DFT results

According to transition-state theory on ωB97M-V//r²SCAN+rVV10, the reaction O-H* + HfCl4 → O-HfCl3* + HCl at a full inhibitor layer of aniline (bound by aniline + NH2* → C6H6N* + NH3; 3.8 per nm²), less one molecule per cell, on aminated monoclinic HfO2(001), with 3.8 bridging NH2 and 3.8 bridging OH per nm² (1.06 nm² cell, gas at 10 Pa) (remark: not checked against measurements; from a constrained structure, not a true saddle; the products lie above the transition state; the slab has a lower form; with estimated vibrations) has a log10 of the net rate per site in s⁻¹ at 150 °C, ignoring competing reactions of -0.9, a log10 of the net rate per site in s⁻¹ at 250 °C, ignoring competing reactions of 1.9 and a log10 of the net rate per site in s⁻¹ at 350 °C, ignoring competing reactions of 3.6.